amorphous hydrogenated silicon nitride (SiN:H) with 20 atomic percent hydrogen (simulation cell Si<sub>44</sub>N<sub>62</sub>H<sub>26</sub>), one CO molecule, transition state with closest guest–host pair C···H at 1.99 Å, in one cell's bottleneck centred 1.47 Å from the nearest atom of the glass without the guest by r²SCAN+rVV10 (remark: the glass is a bond-switching model; for the intact gas, which may also react with the glass; what the saddle joins is unconfirmed) -> net charge of the molecule from Bader analysis -0.19 e, bond length r of the molecule 1.155 Å, maximum atomic displacement of the glass 0.81 Å, E<sub>strain</sub> (glass) 1.18 eV